Calculated properties

Compound  Space group  Functional  Volume [Å³ per atom]
orthorhombic cobalt palladium germanide (CoPdGe2)  #26  r²SCAN  14.5